Simulation summary

Within DFT-r2SCAN, an In atom (bonded to 5 O at 2.09 to 2.23 Å) in a-InGaZnO4 obtained at a quenching rate of 270 K ps⁻¹ (quenched structure 3, no defects) (remark: such values missed their lab check, which had only other elements; a learned potential made the glass) is found to have a C_Q (e²qQ/h) of ¹¹⁵In of 234 MHz and an electric field gradient asymmetry parameter of 0.48.